First-principles data

We ran transition-state theory with Eckart tunneling on PW6B95-D3(BJ)//ωB97X-D3(BJ) on the gas-phase ligand exchange SiCl4 + SiH3N(CH3)2 → SiCl3N(CH3)2 + SiH3Cl (remark: not checked against measurements; part of the path wasn't followed, so the barrier may be higher) and found that its log10(k_∞/cm³ molecule⁻¹ s⁻¹) at 100 °C is -25.3, its log10(k_∞/cm³ molecule⁻¹ s⁻¹) at 200 °C is -23.3, its log10(k_∞/cm³ molecule⁻¹ s⁻¹) at 300 °C is -22.0 and its log10(k_∞/cm³ molecule⁻¹ s⁻¹) at 400 °C is -21.0. When the gas-phase protolysis WH2Cp2 + N2H4 → WH(NH2NH)Cp2 + H2 is calculated with transition-state theory with Eckart tunneling on r²SCAN-D4//ωB97X-D3(BJ) (remark: the same calculation in ωB97M-V missed its lab check on rates), the log10(k_∞/cm³ molecule⁻¹ s⁻¹) at 100 °C is -47.5, the log10(k_∞/cm³ molecule⁻¹ s⁻¹) at 200 °C is -40.4, the log10(k_∞/cm³ molecule⁻¹ s⁻¹) at 300 °C is -35.8 and the log10(k_∞/cm³ molecule⁻¹ s⁻¹) at 400 °C is -32.5. When the gas-phase abstraction Pt(CH3)2(cod) + CH3 → Pt(cyclo[CH2CH2CHCHCH2CHCHCH])(CH3)2 + CH4 (cod: 1,5-cyclooctadiene) is calculated with transition-state theory with Eckart tunneling on PW6B95-D3(BJ)//ωB97X-D3(BJ) (remark: not checked against measurements), the log10(k_∞/cm³ molecule⁻¹ s⁻¹) at 100 °C is -15.6, the log10(k_∞/cm³ molecule⁻¹ s⁻¹) at 200 °C is -15.2, the log10(k_∞/cm³ molecule⁻¹ s⁻¹) at 300 °C is -14.8 and the log10(k_∞/cm³ molecule⁻¹ s⁻¹) at 400 °C is -14.5. When the gas-phase oxidative addition IrCp(CO) + CH3OH → IrH(CH3O)Cp(CO) is calculated with transition-state theory with Eckart tunneling on PBE0-D3(BJ)//ωB97X-D3(BJ) (remark: the same calculation in ωB97M-V missed its lab check on rates; needs a change of spin, so may be far slower; overstated, as the saddle lies below the reactants; may be far slower at low pressure; a path in another spin may be far faster; strong spin-orbit coupling is left out), the log10 of the high-pressure-limit rate constant (cm³ molecule⁻¹ s⁻¹) for the singlet pathway at 100 °C is -10.3, the log10 of the high-pressure-limit rate constant (cm³ molecule⁻¹ s⁻¹) for the singlet pathway at 200 °C is -11.3, the log10 of the high-pressure-limit rate constant (cm³ molecule⁻¹ s⁻¹) for the singlet pathway at 300 °C is -12.0 and the log10 of the high-pressure-limit rate constant (cm³ molecule⁻¹ s⁻¹) for the singlet pathway at 400 °C is -12.4. When H + WOCl₄ → HCl + WOCl₃ (abstraction, gas phase) is calculated with transition-state theory with Eckart tunneling on PW6B95-D3(BJ)//ωB97X-D3(BJ) (remark: not checked against measurements; strong spin-orbit coupling is left out), the log10(k_∞/cm³ molecule⁻¹ s⁻¹) at 100 °C is -10.4, the log10(k_∞/cm³ molecule⁻¹ s⁻¹) at 200 °C is -10.3, the log10(k_∞/cm³ molecule⁻¹ s⁻¹) at 300 °C is -10.2 and the log10(k_∞/cm³ molecule⁻¹ s⁻¹) at 400 °C is -10.1. When the gas-phase protolysis Zn(C2H5)2 + HCl → Zn(C2H5)Cl + C2H6 is calculated with transition-state theory with Eckart tunneling on CCSD(T)//ωB97X-D3(BJ) (remark: the same calculation in ωB97M-V missed its lab check on rates; its basis overbinds saddles with such heavy atoms, so the barrier is probably too low), the log10(k_∞/cm³ molecule⁻¹ s⁻¹) at 100 °C is -16.6, the log10(k_∞/cm³ molecule⁻¹ s⁻¹) at 200 °C is -15.9, the log10(k_∞/cm³ molecule⁻¹ s⁻¹) at 300 °C is -15.4 and the log10(k_∞/cm³ molecule⁻¹ s⁻¹) at 400 °C is -15.0. When the gas-phase oxidative addition Rh(C2H4)Cp + H2O → RhH(C2H4)Cp(OH) is calculated with transition-state theory with Eckart tunneling on ωB97M-V//ωB97X-D3(BJ) (remark: this method missed its lab check on rates; may be far slower at low pressure), the log10(k_∞/cm³ molecule⁻¹ s⁻¹) at 100 °C is -19.0, the log10(k_∞/cm³ molecule⁻¹ s⁻¹) at 200 °C is -17.9, the log10(k_∞/cm³ molecule⁻¹ s⁻¹) at 300 °C is -17.1 and the log10(k_∞/cm³ molecule⁻¹ s⁻¹) at 400 °C is -16.5. When the homogeneous gas reaction in which Si(OCH₃)₄ and BH₃ swap ligands to yield SiH(OCH₃)₃ and BH₂OCH₃ is calculated with transition-state theory with Eckart tunneling on ωB97M-V//ωB97X-D3(BJ) (remark: not checked against measurements; overstated, as the saddle lies below the reactants), the log10(k_∞/cm³ molecule⁻¹ s⁻¹) at 100 °C is -16.1, the log10(k_∞/cm³ molecule⁻¹ s⁻¹) at 200 °C is -15.6, the log10(k_∞/cm³ molecule⁻¹ s⁻¹) at 300 °C is -15.3 and the log10(k_∞/cm³ molecule⁻¹ s⁻¹) at 400 °C is -15.0. When the gas-phase formation of SiHCl₂OCHO and HCl from SiHCl₃ and HCOOH by protonolysis is calculated with transition-state theory with Eckart tunneling on r²SCAN-D4//ωB97X-D3(BJ) (remark: the same calculation in ωB97M-V missed its lab check on rates), the log10(k_∞/cm³ molecule⁻¹ s⁻¹) at 100 °C is -23.4, the log10(k_∞/cm³ molecule⁻¹ s⁻¹) at 200 °C is -21.6, the log10(k_∞/cm³ molecule⁻¹ s⁻¹) at 300 °C is -20.4 and the log10(k_∞/cm³ molecule⁻¹ s⁻¹) at 400 °C is -19.5. We ran transition-state theory with Eckart tunneling on PBE0-D3(BJ)//ωB97X-D3(BJ) on the bimolecular gas-phase O-transfer step from Pt(CH₃)₂ + N₂O to PtO(CH₃)₂ + N₂ (remark: the same calculation in ωB97M-V missed its lab check on rates) and found that its log10(k_∞/cm³ molecule⁻¹ s⁻¹) at 100 °C is -28.2, its log10(k_∞/cm³ molecule⁻¹ s⁻¹) at 200 °C is -24.9, its log10(k_∞/cm³ molecule⁻¹ s⁻¹) at 300 °C is -22.7 and its log10(k_∞/cm³ molecule⁻¹ s⁻¹) at 400 °C is -21.2. We ran transition-state theory with Eckart tunneling on ωB97M-V//ωB97X-D3(BJ) on the gas-phase reaction Mo(MeCp)(CO)(NO) + B(OH)(OSiH3)2 → MoH(OB(OSiH3)2)(MeCp)(CO)(NO) (second reactant: a molecular model of boron's hydroxyl; surface modeled: silica) (remark: not checked against measurements) and found that its log10(k_∞/cm³ molecule⁻¹ s⁻¹) at 100 °C is -15.6, its log10(k_∞/cm³ molecule⁻¹ s⁻¹) at 200 °C is -15.8, its log10(k_∞/cm³ molecule⁻¹ s⁻¹) at 300 °C is -15.8 and its log10(k_∞/cm³ molecule⁻¹ s⁻¹) at 400 °C is -15.9. When the gas-phase reaction HfI4 + cyclo[OSiH2OSiH2OSiH2] → Hf(OSiH2OSiH2OSiH2I)I3 (second reactant: a molecular model of a siloxane ring of three Si; surface modeled: silica) is calculated with transition-state theory with Eckart tunneling on PW6B95-D3(BJ)//ωB97X-D3(BJ) (remark: not checked against measurements), the log10(k_∞/cm³ molecule⁻¹ s⁻¹) at 100 °C is -21.9, the log10(k_∞/cm³ molecule⁻¹ s⁻¹) at 200 °C is -20.4, the log10(k_∞/cm³ molecule⁻¹ s⁻¹) at 300 °C is -19.4 and the log10(k_∞/cm³ molecule⁻¹ s⁻¹) at 400 °C is -18.6.